ZrTi2InB (P4/mmm) was studied in AM05, where its density of states within about 0.2 eV of the Fermi level equals 0.716 states/eV per atom. CaIrCuSi2 (I-4m2, no. 119) was studied in PBEsol, where its density of states within about 0.2 eV of the Fermi level equals 0.423 states/eV per atom, its shear modulus (Hill average) equals 56.80 GPa, its Young's modulus (Hill average) equals 148.2 GPa, its elastic constant C11 equals 200.8 GPa, its elastic constant C12 equals 75.74 GPa and its elastic constant C13 equals 94.07 GPa. ordered In0.5Al1.5NAs (P3m1, no. 156) was studied in SOGGA, where its density of states within about 0.2 eV of the Fermi level equals 0.093 states/eV per atom. CoSi (Pnma) was studied in r2SCAN, where its density of states within about 0.2 eV of the Fermi level equals 0.503 states/eV per atom. ZrNbSe2Te2 (P2/m, no. 10) was studied in HSE12, where its density of states within about 0.2 eV of the Fermi level equals 0.380 states/eV per atom. Within TM, Ti4HfRu (P4/mmm, no. 123) is found to have a density of states within about 0.2 eV of the Fermi level of 1.194 states/eV per atom. Within BEEF-vdW, FeTaCSe2 (P3m1, no. 156) is found to have a density of states within about 0.2 eV of the Fermi level of 0.435 states/eV per atom, a shear modulus (Hill average) of 23.60 GPa, a Young's modulus (Hill average) of 57.46 GPa, an elastic constant C11 of 176.1 GPa, an elastic constant C12 of 30.85 GPa and an elastic constant C13 of 6.90 GPa. Within HSE06, ordered Hf0.5Zr0.5Mn2 (F-43m, no. 216) (+1% [110] uniaxial strain, lateral dimensions fixed) is found to have a density of states within about 0.2 eV of the Fermi level of 0.695 states/eV per atom, a spin polarisation near the Fermi level of -38.46 % and a largest spin moment on one atom of 3.837 μB.